First-principles data

hydroxylated α-Al2O3(0001), with 15.3 bridging OH per nm², band of the rock of CH2 bonded to two C (mixed with the rock of CH3 bonded to C; one mode per cell) at the reacting site after the step O-H* + Ru(EtCp)2 → O-Ru(EtCp)* + EtCpH, 1.4 nm² cell / PBEsol (remark: not checked against measurements; the product may have lower forms; rough, from few k-points) / integrated IR absorption intensity per cell, summed over both in-plane polarisations 6.4 km/mol
monoclinic ZrO2 (P21/c), substitutional Ge impurity at the Zr site next to a substitutional Nb impurity at the Zr site (Ge_{Zr}–Nb_{Zr}), charge -2, spin 1/2, about C1 symmetry, nucleus: O with 1 Nb at 2.15 Å and 3 Zr at 2.17 to 2.28 Å, 2.15 Å from the atom with the most spin / PBEsol on HSE06 geometries / isotropic hyperfine interaction with the oxygen-17 nucleus 1.88 MHz / anisotropic part b of the ¹⁷O hyperfine interaction (A∥ = a_iso + 2b) -3.07 MHz / ¹⁷O quadrupole coupling constant -1.02 MHz / Voronoi atomic spin population ρ 0.029 electrons
bare Co(0001), surface Co atom (bonded to 9 Co, and to N of the adsorbate; 0.2 Å above the adsorbate-free surface's top heavy atom) beside intact adsorbed NH3, coverage 1.19 per nm² / r2SCAN on r2SCAN+rVV10 geometries / ground-state Bader charge of Co 0.15 e / Bader charge of Co with the core hole (hole charge included) 0.04 e / on-site spin magnetic moment μs of Co (ground state, no core hole) 1.81 μB / Co atomic spin moment (core-hole state) 0.55 μB
the reaction H2O* → OH* + H* on Si-terminated IrSi(011) (axes b < a < c) precovered with 5.1 OH per nm², 1.57 nm² cell / harmonic transition-state theory on rev-vdW-DF2 (remark: this method missed its lab check on clean surfaces' barriers; the layer rearranges into a higher form than its reference, and a lower one may exist) / log10 of the reverse rate constant in s⁻¹ at 300 °C, per site at unit coverages 5.1
beta-Ga2O3 (C2/m), substitutional Fe impurity at the Ga site next to a substitutional Ge impurity at the Ga site (Fe_{Ga}–Ge_{Ga}), charge +1, spin 5/2, on the Ga site with 4 O at a mean 1.84 Å and the Ga site with 6 O at a mean 2.00 Å, about C1 symmetry, nucleus: Ge with 4 O at 1.75 to 1.77 Å, part of the defect, 3.51 Å from the atom with the most spin / r2SCAN on HSE06 geometries / Voronoi atomic spin population ρ 0.003 electrons
single molybdenum atom adsorbed on the Al-terminated (201) facet of C2/m-structured Al8Mo3, ideal cut, cell with β = 101° / PBEsol (remark: the same calculation in r2SCAN missed its lab check on pure metals' adatoms; its lowest form is Mo on Al's site plus Al adatom; a lower path may exist; may not be converged with the cell's size; uses lower magnetic states in which it wasn't relaxed; another, rearranged cut of this plane is lower; this ideal face wouldn't be stable in equilibrium) / migration barrier along [0-10] 0.93 eV / Ea of diffusion ∥ [0-10], formation energy included, stoichiometric crystal at 300 °C 1.59 eV / migration energy in the [0-10] direction referenced to the lowest metastable state on the path 0.50 eV / migration barrier across [0-10] 3.59 eV / Q⊥ (E_f + Em) for diffusion perpendicular to [0-10], stoichiometric crystal at 300 °C 4.25 eV / transition-state energy relative to the unreconstructed defect for migration perpendicular to [0-10] 2.28 eV
initially bare a-HfO2 with 10.0 HCl adsorbed per nm², removal of one surface atom as H2O(g), 1.20 nm² surface cell / RPBE//r2SCAN+rVV10 (remark: not checked against measurements; a rebuilt layer, which a real surface needn't reach; an upper bound; one patch of a glass that a learned potential made) / removal energy at the easiest site found, with any ligands taken from the surface 0.42 eV
the reaction Si2Cl6* → 2 SiCl3* on Ni-terminated δ-Ni2Si(100) (axes b < a < c) precovered with 1.9 PF3 per nm², 1.05 nm² cell / RPBE//rev-vdW-DF2 (remark: close to its periodic image, so may depend on the cell's size; only an estimate, as no saddle converged) / activation energy of the reverse reaction from the separately adsorbed products 3.26 eV
amorphous In-Ga-Zn oxide (In:Ga:Zn = 2:2:1), O atom (bonded to 3 In and 1 Ga; 3.31 Å from the defect) at interstitial H (charge -1; as a hydroxyl; nearest metals In at 2.6 Å, Ga at 2.7 Å, In at 2.8 Å, Ga at 2.8 Å and In at 2.8 Å) / LAK on r2SCAN geometries (remark: such values missed their lab check; a learned potential made the glass; metals trap two of the electrons, and in HSE06 such forms are almost never as stable as charge +1; includes a lasting rearrangement of the glass) / ¹⁷O quadrupolar coupling constant C_Q 2.25 MHz
bare Si0.5Ge0.5(100), with buckled dimers (p(2×2)), F atom (in F3S; bonded to S; F-S 1.60 Å) of reacted SF6 (split into F3S (on Ge), F (on Ge) and 2 × F (on Si)), coverage 0.82 per nm² / r2SCAN ΔSCF on r2SCAN+rVV10 geometries (remark: not checked against measurements; one random arrangement of the alloy; other products may be lower) / F 1s binding-energy shift excluding final-state relaxation, relative to F bound to S in gaseous SF6 -0.78 eV
MoO2I2(ads) → MoOI2(ads) + O(ads) on Mo(321) at an I precoverage of 5.4 nm⁻², surface cell area 1.11 nm² / optB88-vdW//rev-vdW-DF2 (remark: the same calculation in rev-vdW-DF2 missed its lab check on clean surfaces' barriers; the barrier may be far too high, as the path may not begin at the reactant's lowest pose) / ETS − E(gas-phase reactant) -3.11 eV / transition-state energy relative to that on the clean surface, both referenced to the gas phase 3.63 eV
cubic BaZrO3 (Pm-3m), cleavage on the (110) plane, ideal cubic perovskite, cut sharing one atomic plane between the two sides, O terminating both halves / r2SCAN (remark: this cut was chosen for its relaxed work, and a flat one may break fewer bonds) / traction at a rigid opening displacement of 1.4 Å 17.5 GPa / traction at a rigid opening displacement of 1.9 Å 10.0 GPa / traction at a rigid opening displacement of 2.6 Å 4.12 GPa / traction at a rigid opening displacement of 3.6 Å 1.15 GPa
cubic OsAl (Pm-3m), free-standing 4.03 nm thick (110) film, 19-atomic-layer film with current flowing along [1-10] at 300 K / r2SCAN (remark: not checked against measurements) / width-normalized ballistic conductance 48.0 G₀/nm / ballistic conductance per unit cross-sectional area 0.923 ×10¹⁵ S/m² / ballistic conductance per unit area normalised by its bulk value 0.680 / ratio of electrical conductivity to that of the bulk for a common constant relaxation time 0.549
substitutional magnesium on an iridium site in a-Ir45Ta55, averaged over sites / r2SCAN (remark: not checked against measurements; a learned potential made the glass; only 2 sites gave a value; sites were chosen for an easy hop of the host's atom) / binding energy to a neighboring Ir vacancy (positive = attractive) -0.30 eV
wurtzite GaN (P63mc), substitutional Sn impurity at the Ga site next to a F interstitial defect (Sn_{Ga}–F_{i}), charge +1, spin 1/2, about C1 symmetry, nucleus: F with 1 Ga at 1.90 Å, 1 N at 2.16 Å and 1 Sn at 2.23 Å, part of the defect, 2.16 Å from the atom with the most spin / PBEsol on HSE06 geometries (remark: in a test radical the isotropic part was over 25% off the all-electron value) / isotropic part of the fluorine-19 hyperfine coupling 266 MHz / axial component b of the fluorine-19 hyperfine interaction (A∥ = a_iso + 2b) 130 MHz
amorphous HfSiO4, reaction Si-O + CH3OH → Si-OCH3 + H-O of one molecule with one Si-O bond, at one 1.63 Å bond picked as typical, with the attacked Si bonded to 4 O, and the leaving O to 1 Si and 1 Hf at an angle of 137° to the bond / r2SCAN on r2SCAN+rVV10 geometries (remark: the same calculation in r2SCAN+rVV10 missed its lab check on reaction energies; a learned potential made the glass; other bonds change too; the search is unsure in glasses with a metal; the attacked bond doesn't fully break) / net reaction energy E_rxn (reference: molecule in vacuum and empty glass matrix, negative values favorable) 1.25 eV
amorphous Ga-Zn-O with Ga:Zn = 1:1, Zn atom (neighbours O at 1.93, 2.02 and 2.02 Å; nearest metal Zn at 2.65 Å; 1.85 Å from the defect) at an O vacancy holding one H (charge 0; as H on metal; the missing O was bonded to 1 Ga and 3 Zn; nearest metals Zn at 1.8 Å, Ga at 1.9 Å, Zn at 1.9 Å, Zn at 2.0 Å and Zn at 3.7 Å) / HSE06 on r2SCAN geometries (remark: a learned potential made the glass; it may ionize in a larger cell; this form is never the stable one in HSE06) / s-orbital spin population in the atom's PAW sphere 0.085 electrons / p contribution to the atom's net spin in its projector augmented-wave (PAW) sphere 0.065 electrons / d-projected spin population within the atomic PAW sphere 0.005 electrons
gas-phase reaction Pt(CH3)2(cod) + N2H4 → Pt(CH3)2(NH2)2(cod), cod: 1,5-cyclooctadiene / PBE0-D3(BJ)//ωB97X-D3(BJ) (remark: the same calculation in ωB97M-V missed its lab check on transition metals' reaction enthalpies; the path may end in a higher isomer of the product) / molar reaction enthalpy ΔrH at T = 298 K 43.9 kJ/mol
p(2×2)-reconstructed Ge(100) slab (initially adsorbate-free, tilted dimers) with Cl added at a surface density of 12.5 nm⁻², recoil ejection of Cl from the surface, 1.28 nm² slab at 0 K, outermost Cl launched along the outward normal, 1 bond to substrate Ge / r2SCAN molecular dynamics (remark: not checked against measurements) / estimated outward kinetic energy of the ejected Cl atom after a recoil of 4.793 eV 0.41 eV / estimated outward kinetic energy of the ejected Cl atom after a recoil of 5.278 eV 1.07 eV
reaction Ru(PhEt)(chd)* → Ru(chd)* + PhEt* on Ru(10-11), PhEt: ethylbenzene, chd: 1,3-cyclohexadiene / harmonic transition-state theory on optB88-vdW//rev-vdW-DF2 (remark: the same calculation in rev-vdW-DF2 missed its lab check on barriers; an adsorbed state has a lower form, perhaps behind a barrier; the path may rise further; only an estimate, as no saddle converged) / log10 k_fwd (s⁻¹) at 200 °C 5.4 / log10 k_fwd (s⁻¹) at 300 °C 6.7 / log10 k_fwd (s⁻¹) at 400 °C 7.7
Mn substituted on the Co site at the CoSi2 (fluorite) Σ9 (221)[1-10] symmetric tilt boundary, areal solute density 0.79 atoms/nm² / PBEsol (remark: not checked against measurements; a lower, rearranged form isn't counted) / E_seg (best site, relative to the matching site in bulk CoSi2, negative if bound) -0.72 eV
pre-reaction complex of the gas-phase protolysis WBr4F + HF → WBr3F2 + HBr, spin doublet / PW6B95-D3(BJ)//ωB97X-D3(BJ) (remark: not checked against measurements; strong spin-orbit coupling is left out) / H_rel (298 K, separated reactants as zero) -22.8 kJ/mol
Si/Ti-terminated C54-TiSi2(131) surface with one top-plane Ti atom replaced by Hf, crystal axes a, b, c in order of increasing length / rev-vdW-DF2 (remark: this method missed its lab check on pure metals) / formation energy of substitutional Hf on the Ti site (referenced to the elemental solids) 0.16 eV / segregation energy relative to the equivalent site 4.6 Å below the surface (negative if this site is favored) -0.17 eV
fluorinated rutile SnO2(110) surface with F coverage of 9.3 nm⁻², reaction Sn* + 4 F* + N2H4(g) → Sn vacancy + SnF4(N2H4)(g) at a top Sn atom (originally bonded to 5 O and 1 F), 1.29 nm² surface cell / HSE06-D3(BJ)//r2SCAN+rVV10 (remark: not checked against measurements; sensitive to the slab's thickness) / overall reaction energy per removed atom 4.43 eV